DFT results

## F-terminated Si(100)-(2×1) (one F per dimer atom), etch step (*Si)SnF3 → *SiF + SnF2(g) (SnF2 leaving; once the site has reacted with 2 F2; Sn in place of the reacting Si atom), 1.18 nm² cell
transition-state theory on RPBE//r²SCAN+rVV10 results
remark: r2SCAN+rVV10 missed its lab check on barriers
log10 of the rate constant of crossing the barrier in s⁻¹ (25 °C): 7.9
log10 of the rate constant of crossing the barrier in s⁻¹ (250 °C): 10.0
log10 of the rate constant of crossing the barrier in s⁻¹ (600 °C): 11.1